formula  space group  case  theory  electronic density of states near the Fermi level (within about 0.2 eV) [states/eV per atom]  strain energy per atom [meV atom⁻¹]  mean in-plane normal stress in the tension-positive convention [GPa]
RuV5  #65  +1.5% (100) biaxial strain, out-of-plane dimension fixed  HSE06  0.705  9.219  7.299